First-principles data

WGe [P213, #198], [111] axis strained by -4.5%, remaining dimensions unchanged by r2SCAN (remark: without LO-TO splitting) → top optical phonon 330 cm-1
In2S3 [R-3c] by v2-sregTM → computed band gap 0.96 eV; vs expt.: In2S3 (I41/amd): band gap 2.1 eV